Relaxed structures from a DFT study of gaseous Mn(EtCp)(OH); name: (ethylcyclopentadienyl)(hydroxo)manganese

They can include metastable forms and fragments. An ion may have rearranged or come apart. Learned potentials proposed many of the starting structures.

The neutral form of Mn(EtCp)(OH) (7 C, 10 H, 1 Mn and 1 O atoms, sextet), relaxed in ωB97X-D3(BJ):
19
pbc="F F F"
Mn -0.923 1.323 0.176
C 0.841 0.348 1.399
C 0.463 -0.588 0.394
C 1.314 -1.053 -0.762
C 0.733 -0.679 -2.13
C -0.883 -0.977 0.662
C -1.327 -0.29 1.829
C -0.262 0.535 2.284
H 1.819 0.827 1.48
H 2.322 -0.62 -0.655
H 1.442 -2.148 -0.702
H -0.265 -1.124 -2.273
H 1.377 -1.03 -2.952
H 0.625 0.415 -2.23
H -1.465 -1.696 0.083
H -2.304 -0.398 2.304
H -0.275 1.172 3.169
O -1.36 2.591 -1.097
H -1.872 3.392 -0.979

The cation of Mn(EtCp)(OH) (7 C, 10 H, 1 Mn and 1 O atoms, charge +1, quintet), relaxed in ωB97X-D3(BJ):
19
pbc="F F F"
Mn -0.89 0.339 -0.837
C -0.775 -0.677 1.227
C 0.532 -0.581 0.633
C 1.594 0.406 1.023
C 1.298 1.722 0.281
C 0.552 -1.405 -0.548
C -0.741 -1.903 -0.743
C -1.576 -1.444 0.377
H -1.096 -0.174 2.141
H 1.584 0.57 2.11
H 2.589 0.027 0.748
H 1.337 1.591 -0.821
H 2.037 2.505 0.506
H 0.317 2.148 0.572
H 1.411 -1.554 -1.204
H -1.08 -2.546 -1.557
H -2.632 -1.686 0.512
O -2.002 1.313 -1.787
H -2.459 1.35 -2.632

The anion of Mn(EtCp)(OH) (7 C, 10 H, 1 Mn and 1 O atoms, charge -1, quintet), relaxed in ωB97X-D3(BJ):
19
pbc="F F F"
Mn -1.144 1.542 0.365
C 0.837 0.326 1.448
C 0.474 -0.591 0.427
C 1.321 -0.973 -0.763
C 0.673 -0.624 -2.11
C -0.857 -1.015 0.684
C -1.32 -0.36 1.862
C -0.269 0.475 2.338
H 1.795 0.847 1.519
H 2.293 -0.455 -0.68
H 1.549 -2.056 -0.735
H -0.272 -1.175 -2.243
H 1.337 -0.881 -2.955
H 0.426 0.449 -2.162
H -1.439 -1.706 0.069
H -2.298 -0.491 2.328
H -0.295 1.094 3.235
O -1.135 2.398 -1.318
H -1.676 3.197 -1.308
